When the (010) surface of Si2N2O (Cmc21) (5.5 Å film) is calculated with PBE, the ionization potential is 6.4 eV.
When a sheet of monoclinic Pt₃SnS₂Se₆ (#10) (1L) is calculated with rev-vdW-DF2, the ionization potential is 5.6 eV.
When a sheet of monoclinic PtHfS₄ (#10) (2 ML) is calculated with optB88-vdW (remark: doubtful: the cells may differ in a second way, such as a distortion that only some of them made, so their differences needn't come from the stated change), the ionization potential is 6.4 eV.
We ran HSE06@PBE on the (11-20) surface of YLuO3 (P3m1) (5.5 Å film) and found that its ionization potential is 5.2 eV.
We ran HSE06 on tetragonal Ti₂CaSrO₆(1 0 0) (#121) (8.1 Å slab) and found that its ionization potential is 7.2 eV.
When trigonal In₂NP(112̄0) (#156) (7.6 Å slab) is calculated with PBE, the ionization potential is 5.2 eV.
We ran r²SCAN+D4 on a (11-20) film of GaIn₂As₃ (~11 Å slab cut parallel to {110} of the cubic parent structure, with Sb occupying the outermost As sites) and found that its ionization potential is 5.0 eV.
We ran PBE on orthorhombic Sc₂LuN₃(0 1 0) (#71) (4.6 Å slab) and found that its ionization potential is 3.1 eV.